{"compound": "ZrMoCS", "space_group": "P-6m2", "method": "DFT (r2SCAN)", "calculated band gap E_g [eV]": 0.00}
{"compound": "Al1 N4 Sc2 Y1", "space_group": "P4/mmm", "method": "DFT (LDA)", "enthalpy of formation [eV atom⁻¹]": -1.93}
{"compound": "Mo5 N8 W3", "space_group": "P3m1", "system": "+3% (0001) biaxial strain", "method": "DFT (PBE)", "mean atomic volume [A^3/atom]": 10.6}
{"compound": "Cd1 Mg1 S2", "space_group": "R3m", "system": "+3% (10-10) biaxial strain", "method": "DFT (PBEsol)", "remark": "without LO-TO splitting", "maximum zone-center phonon frequency (no LO-TO splitting) [cm⁻¹]": 315}
{"compound": "Nb2Co3Ag", "space_group": "R-3m", "method": "MACE-MPA-0 (machine-learned potential)", "softest optical mode frequency at q = 0 (negative if unstable) [cm⁻¹]": -35.94}
{"compound": "As1 Bi1 Cu5 P2 Zn1", "space_group": "Amm2", "method": "DFT (PBE)", "mean atomic volume [A^3/atom]": 16.9}
{"compound": "S3 Se2 Te1 Zn6", "space_group": "P4/mmm", "method": "SevenNet-l3i5 (machine-learned potential)", "remark": "without LO-TO splitting", "maximum zone-center phonon frequency (no LO-TO splitting) [cm⁻¹]": 188}
{"compound": "Co7 Cu1", "space_group": "C2/m", "method": "MEAM (force field)", "VRH shear modulus G [GPa]": 80.50, "aggregate Young's modulus Y (VRH) [GPa]": 210.8, "Voigt-Reuss-Hill Poisson ratio ν_VRH": 0.309, "longitudinal sound speed in the polycrystalline material [km s⁻¹]": 5.756, "polycrystalline shear wave velocity [km s⁻¹]": 3.024, "Debye temperature Θ_D from the average sound velocity [K]": 449.7}
{"compound": "rock-salt GeS", "space_group": "Fm-3m", "system": "at 2 GPa", "method": "DFT (PBEsol)", "lattice constant a [Å]": 5.289, "theoretical density [g/cm3]": 4.699, "average nearest-neighbor distance [Å]": 2.645, "experiment": "GeS (amorphous) at ambient pressure: density = 3.31 g/cm³"}
{"compound": "Al12 Cu1 Ru1", "space_group": "Amm2", "system": "under 10 GPa", "method": "DFT (PBEsol)", "mean atomic volume [A^3/atom]": 14.4}
{"compound": "MoTe2", "system": "sheet, +4.5% uniaxial strain in its plane, at right angles to a shortest lattice vector", "method": "DFT (LDA)", "conduction band minimum below the vacuum level [eV]": 4.14}
{"compound": "Hf1 Se10 Zr4", "space_group": "R-3m", "method": "MACE-MPA-0 (machine-learned potential)", "enthalpy of formation [eV atom⁻¹]": -1.04}